Simulation summary

According to r2SCAN, V4GaN2 (Cmcm) has a magnetic moment per atom of 0.00 μB/atom.

At the HSE06 level, Li3ScO3 (R-3) shows a theoretical minimum vertical gap between the valence and conduction bands of 6.73 eV.

According to r2SCANh, Ga8Nb7PO32 (Cm) has a formation energy from the elements of -2.49 eV atom⁻¹.

According to r2SCAN, the (103) face of TiW<sub>3</sub> intermetallic (#71) has an E<sub>surf</sub> of 3.43 J m⁻².